Simulation summary

Compound, Symmetry, Theory, Density of states within about 0.2 eV of the Fermi level [states/eV per atom]
Co3In2Ge, Cmmm, DFT-r2SCAN, 0.664
MoCuAl4, I4/mmm, DFT (LDA), 0.159